Calculated properties

Task: estimate the optB88-vdW//rev-vdW-DF2 result for CH3C(C)NH2* dissociation to CH3C(C)NH* + H* at the (111) surface of rhodium (remark: the same calculation in rev-vdW-DF2 missed its lab check).
Answer: E_TS − E_IS, with the adsorbed reactant as initial state 1.10 eV

Q: What does r2SCAN give for Sn5Sr3 (Cmcm) (relaxed using the r2SCAN functional, b the shortest axis and c the longest)?
A: The specific Sharvin conductance, (001) plane is 0.256 ×10¹⁵ S/m², the specific Sharvin conductance, (100) plane is 0.177 ×10¹⁵ S/m², the specific Sharvin conductance, (010) plane is 0.238 ×10¹⁵ S/m², the specific Sharvin conductance, (110) plane is 0.236 ×10¹⁵ S/m², the specific Sharvin conductance, (101) plane is 0.213 ×10¹⁵ S/m² and the specific Sharvin conductance, (011) plane is 0.252 ×10¹⁵ S/m².

Task: estimate the rev-vdW-DF2 result for Sb in place of one Si atom 2.1 Å below the Ru/Si-terminated CsCl-type RuSi(110) surface.
Answer: vertical position of Sb above the clean surface's outermost atoms -2.06 Å, Sb displacement from the ideal lattice site 0.05 Å, Sb–Ru NN distance 2.54 Å, Sb–Si NN distance 2.98 Å, Bader effective charge of Sb 0.71 e and maximum host-atom displacement Δr_max 0.18 Å

Task: estimate the r2SCAN+rVV10//rev-vdW-DF2 result for F-adatom-covered hexagonal MoSi2(10-11) (Si-terminated) (A = 1.07 nm²) (remark: not checked against measurements; the surface itself rearranges; lies above a mixture of thinner and denser layers in rev-vdW-DF2).
Answer: average formation energy per adsorbate at a coverage of 5.6 nm⁻², relative to gas-phase F2 -4.17 eV

Task: estimate the r2SCAN+rVV10 result for a parallel bilayer of HfS2 on H-MoTe2 in AbA CaB stacking (stacking notation starts at the bottom, capitals mark anions, common in-plane lattice imposed on the layers) (remark: not checked against measurements; rough, as the gap is nearly or fully closed).
Answer: calculated E_gap 0.0 eV

Q: What does transition-state theory on r2SCAN+rVV10 give for the reaction O-H* + HfCl4 → O-HfCl3* + HCl at a full inhibitor layer of acetylacetone (enol) (bound by Hacac + OH* → C5H7O2* + H2O; 3.3 per nm²) on amorphous HfO2 with 6.7 OH per nm² (1.19 nm² cell, gas at 10 Pa) (remark: not checked against measurements; from a constrained structure, not a true saddle; one patch of a glass that a learned potential made; the top may be a constrained point on the way into the layer; with estimated vibrations)?
A: The log10 of the attempt frequency for reaction from the adsorbed state in s⁻¹ at 250 °C is 13.1 and the lg(k/s⁻¹) for the reaction starting from the adsorbed state, 250 °C is 6.9.

Q: What does r2SCAN+rVV10 give for wurtzite GaN containing 16.7 at.% lutetium relative to total cations ((0001) epitaxial film, +2% biaxial strain, alloy modeled by one Ga40Lu8N48 SQS) (remark: not checked against measurements)?
A: The thickness-extensional coupling factor squared, k_t² is 9.2 %.

Task: estimate the r2SCAN+rVV10//rev-vdW-DF2 result for the reaction Al(N(CH3)2)(EtCp)* → Al(EtCp)* + N(CH3)2* on Al-terminated RuAl(100) (remark: this method puts whole depositions too far uphill).
Answer: reaction energy with each species adsorbed separately 0.99 eV

Task: estimate the RPBE ΔSCF on r2SCAN+rVV10 geometries result for an O atom (in OH; bonded to H, and to Ta of the surface) of reacted H2O (split into OH (on Ta) and H (on N)) on structurally distorted (100)-oriented cubic TaN with a bare surface (adsorbed at a surface density of 0.65 × 10¹⁴ per cm²) (remark: its lab check passed, but had no case like this; the thin slab distorts; the surface is metastable, as it has a lower form; the slab is probably too thin, so it may be 0.4 eV off; other products may be lower).
Answer: BE(O 1s) relative to the Fermi edge with single-line experimental calibration 531.47 eV

Task: estimate the r2SCAN on PBEsol geometries result for Ru35Al65 in the amorphous state (formed by rapid cooling of the melt) (remark: one sample is partly crystalline; a learned potential made the glass).
Answer: rough Ru-derived fraction of the atom-projected DOS at the Fermi level 90 % and rough Al-derived fraction of the atom-projected DOS at the Fermi level 10 %

Task: estimate the PBE0-D3(BJ) result for the gas-phase reaction cyclo[C(CHCH2)CHCHCHCHCH] → cyclo[C(CCH)CHCHCHCHCH] + H2 (remark: not checked against measurements).
Answer: enthalpy of reaction at 298 K 193.9 kJ mol⁻¹ and reaction entropy at 298 K and 1 bar 117 J/(mol K)

Q: What does RPBE//rev-vdW-DF2 give for Al(dmap)(CH3) adsorbed on Al-terminated θ-CuAl2(001) (dmap: 1-dimethylamino-2-propoxide) (remark: the same calculation in rev-vdW-DF2 missed its lab check)?
A: The reaction energy of formation from solid aluminum and the gases CH4, H2O, NH3 and H2 is 4.77 eV.

Task: estimate the PBEsol on r2SCAN+rVV10 geometries result for perovskite-type SrTiO3 in which indium replaces 1 of the titanium atoms and fluorine replaces 1 of the oxygen atoms in 4 formula units (most stable configuration found, fully relaxed, P1 symmetry, pseudocubic a ≤ b ≤ c) (remark: this method missed its lab check).
Answer: electronic dielectric constant along a 5.32, high-frequency relative permittivity ε_∞ in the b direction 4.88 and ε_∞ along c 5.18

Task: estimate the r2SCAN+rVV10 result for SiCl4 adsorbed on low-cristobalite SiO2(101) with a surface OCH3 density of 4.9 nm⁻² (coverage 0.61 × 10¹⁴ cm⁻², molecular state) (remark: distant slab atoms move, so it may depend on the cell's size; at best metastable, as a reacted form is lower in r2SCAN+rVV10).
Answer: shortest non-bonded adsorbate Cl to surface O distance 3.18 Å and largest Δr(Si–Cl) upon adsorption 0.013 Å

Task: estimate the rev-vdW-DF2 result for the reaction cyclo[C(CCH)CCHCHCHCH]* → cyclo[C(C)CCHCHCHCH]* + CH* on Mo(110) precovered with 10.7 O per nm² (1.12 nm² cell) (remark: not checked against measurements; the layer rearranges into a higher form than its reference, and a lower one may exist; the layer has a lower arrangement that the search missed).
Answer: reaction energy with each species adsorbed separately -0.16 eV

Task: estimate the r2SCAN+rVV10 result for rutile-type TiO2 with 1 Ge substituted for Ti per 8 formula units (stress-free, space group C2/m, the ideal rutile cell's axes a ≤ b) (remark: not checked against measurements).
Answer: unit-cell edge length a 4.564 Å, b-axis length 4.564 Å, c-axis length 2.945 Å, volume per f.u. 30.67 Å³ and maximum angular distortion of the unit cell from 90° 0.2 deg

Q: What does ωB97M-V//ωB97X-D3(BJ) give for gaseous CoH2F (name: fluorodihydridocobalt) (remark: a ground state's spin is unsure; a species has a lower, rearranged form)?
A: The spin multiplicity of the ground state is 1.

Task: estimate the r2SCAN result for an O atom (bonded to 3 Ga; 2.73 Å from the defect) at an O vacancy holding one H (charge +1; as H on metal; the missing O was bonded to 1 In and 2 Ga; nearest metals Ga at 1.7 Å, Ga at 1.9 Å, In at 2.2 Å, Ga at 3.4 Å and In at 3.4 Å) in amorphous In-Ga-Zn-O (In:Ga:Zn = 1:4:1) (remark: such values missed their lab check; a learned potential made the glass).
Answer: ¹⁷O QCC (C_Q) 5.99 MHz and EFG asymmetry parameter η 0.39

Q: What does a collision-limit estimate on PBE0-D3(BJ) give for the gas-phase reaction YCl2(NHMe) → YCl2 + NHMe (remark: not checked against measurements)?
A: The log10 of an upper bound on the high-pressure rate constant in s⁻¹ at 200 °C is -23.1, the log10 of an upper bound on the high-pressure rate constant in s⁻¹ at 300 °C is -15.8 and the log10 of an upper bound on the high-pressure rate constant in s⁻¹ at 400 °C is -10.7.

Task: estimate the RPBE on rescaled rev-vdW-DF2 geometries result for a single S-for-Ni substitution 0.3 Å under the mixed Ni–Si termination of NiSi(111) (lattice constants ordered b < a < c, sulfur displaced from the site upon relaxation) (remark: the same calculation in rev-vdW-DF2 missed its lab check on pure metals).
Answer: E_f(S_Ni) referenced to H2S(g) − H2(g) and to FM bulk Ni 0.25 eV and segregation energy relative to the equivalent site 4.0 Å below the surface (negative if this site is favored) -3.11 eV

Task: estimate the HSE06 on r2SCAN geometries result for an O atom (bonded to 2 In and 3 Zn; 2.58 Å from the defect) at an O vacancy (charge 0; the missing O was bonded to 2 In and 2 Zn; nearest metals Zn at 1.5 Å, In at 1.9 Å, In at 2.4 Å, Zn at 2.6 Å and Zn at 3.0 Å) in amorphous indium-zinc oxide (1:3 In:Zn) (remark: such values missed their lab check; a learned potential made the glass; it may ionize in a larger cell; includes a lasting rearrangement of the glass).
Answer: ¹⁷O QCC (C_Q) 1.74 MHz

Task: estimate the r2SCAN result for Fe solute in iridium (Ir) (Fm-3m) (remark: this method missed its lab check on differences between solutes).
Answer: Q_vac (equilibrium, from the most stable site) 4.12 eV

Q: What does scalar-relativistic PBE0 give for an isolated neutral Xe–W atom pair (pair energy minus the sum of the isolated-atom energies, lowest state found) (remark: not checked against measurements; lacks spin-orbit coupling, which matters here)?
A: The interatomic potential energy U(r) at r = 2 Å is 6.478 eV, the interatomic potential energy U(r) at r = 2.2 Å is 3.161 eV, the interatomic potential energy U(r) at r = 2.4 Å is 1.466 eV, the interatomic potential energy U(r) at r = 2.6 Å is 0.648 eV, the interatomic potential energy U(r) at r = 2.8 Å is 0.279 eV and the interatomic potential energy U(r) at r = 3 Å is 0.112 eV.

Task: estimate the optB88-vdW//r2SCAN+rVV10 result for SiH4 adsorbed on H–Si(110) (every top-layer Si singly H-terminated) (supercell area of 1.25 nm²) (remark: not checked against measurements).
Answer: adsorption energy for molecular (undissociated) adsorption, negative if favorable -0.21 eV

Q: What does PBE0-D3(BJ)//ωB97X-D3(BJ) give for the gas-phase dissociative electron attachment e⁻ + BH2(OH) → BH(OH) + H⁻ (remark: not checked against measurements)?
A: The E_th (thermochemical, 0 K) is 3.66 eV.

Task: estimate the RPBE result for a H_i center in germanium (Ge) (at the measured lattice, charge +1, D3d symmetry, local vibrational mode: the highest of 2, an asymmetric Ge-H-Ge stretch) (remark: rough, as the stretch pulls hard on its neighbours).
Answer: harmonic vibrational frequency (64-site supercell, single k-point) 1876 cm-1

Q: What does LAK on r2SCAN geometries give for an In atom (neighbours O at 2.07, 2.13, 2.20, 2.24 and 2.29 Å; H at 1.96 Å; nearest metal Zn at 3.02 Å; 1.96 Å from the defect) at interstitial H (charge 0; as H on metal; nearest metals Zn at 1.8 Å, In at 2.0 Å, In at 2.7 Å, Zn at 2.9 Å and Zn at 3.6 Å) in amorphous In-Ga-Zn-O (In:Ga:Zn = 5:1:3) (remark: a learned potential made the glass; the structure isn't a minimum in HSE06; this form is never the stable one in HSE06)?
A: The atomic s spin population ρ_s in the PAW sphere is -0.002 electrons, the n_p↑ − n_p↓ within the atomic PAW sphere is 0.007 electrons and the local d spin magnetization in the PAW sphere is 0.017 electrons.

Task: estimate the rev-vdW-DF2//r2SCAN+rVV10 result for the reaction B2H6(g) → BH3* + BH3(g) (dissociative adsorption; one BH3 stays on the Ga atom) at the two atoms of one dimer (bare Si and bare Ga) on Si(001)-(2×1):H surface, apart from the reacting sites (surface supercell of 2.36 nm²) (remark: not checked against measurements).
Answer: precursor-state adsorption energy before reaction (negative = bound) -0.34 eV and energy of the separated products relative to the separated reactants 0.41 eV

Q: What does vdW-DF2 give for the ZrCl4 adsorption complex on fully NH-terminated TiN(111), the NH sitting in the following N layer positions (coverage 1.08 × 10¹⁴ cm⁻², molecular state) (remark: an idealized termination)?
A: The min. d(Zr–N), adsorbate Zr to surface N is 2.40 Å.

Q: What does LAK + Boltzmann transport with a constant mean free path give for LuAuIn (P-62m) (r2SCAN structure) (remark: not checked against measurements)?
A: The three-axis average of the transverse orbital MR at a field-mean free path product of 100 T nm is 1.5 %, the three-axis average of the transverse orbital MR at a field-mean free path product of 1000 T nm is 34 %, the three-axis-averaged longitudinal orbital magnetoresistance at Bλ = 100 T·nm is 0.80 % and the three-axis-averaged longitudinal orbital magnetoresistance at Bλ = 1000 T·nm is 13 %.

Task: estimate the harmonic transition-state theory on r2SCAN+rVV10//rev-vdW-DF2 result for the surface reaction CH3CH(C)NCHCNCCH2(ads) + O(ads) → CH3CH(C)NCHCNCCH(ads) + OH(ads) on Ni(111) (remark: the same calculation in rev-vdW-DF2 missed its lab check on barriers; its magnetic state may differ from rev-vdW-DF2's).
Answer: log10 of the forward rate coefficient in s⁻¹ per surface site at 200 °C, for unit coverages of the reactants 5.8, log10 of the forward rate coefficient in s⁻¹ per surface site at 300 °C, for unit coverages of the reactants 7.1, log10 of the forward rate coefficient in s⁻¹ per surface site at 400 °C, for unit coverages of the reactants 8.1 and log10 of the reverse rate constant in s⁻¹ at 300 °C, per site at unit coverages 6.1

Q: What does r2SCAN + Boltzmann transport with electron-phonon scattering give for Zr2Al (I4/mcm) (remark: this method missed its lab check)?
A: The ρ_a(295 K), phonon-limited is 52.2 μΩ-cm, the phonon-limited electrical resistivity along c at 295 K is 31.8 μΩ-cm, the phonon-limited electrical resistivity at 295 K from the direction-averaged conductivity is 43.0 μΩ-cm and the electron mean free path λ at 295 K, from the ρλ product and the phonon-limited resistivity is 2.97 nm.